Calculated properties

formula  symmetry  theory  result
ordered Rb0.5Na2.5As  P-3m1, trigonal  r2SCAN with spin-orbit coupling  spin splitting at the top of the valence band with the r2SCAN meta-GGA 0.000 meV; r2SCAN Rashba coefficient αR at the valence band maximum 0.00 eV Å; CBM spin splitting (r2SCAN) 0.000 meV; Rashba parameter at the conduction band minimum (r2SCAN) 0.00 eV Å; ΔE_valley (VBM, r2SCAN) 0.000 meV
Ba2ScSbO6  Fm-3m, cubic  PBE  magnetic moment 0.00 μ_B/atom